When the reaction SnCl2(g) → SnCl2* (addition to dangling bonds; the Sn atom bridges the two sites) at the two atoms of one dimer (bare Si and bare Si) on 2×1-reconstructed Si(001) with all other surface sites terminated by H (2.36 nm² cell) is calculated with HSE06-D3(BJ)//r²SCAN+rVV10 (remark: not checked against measurements; one of the step's bonds has already formed), the adsorption energy before reaction (negative if bound) is -1.59 eV.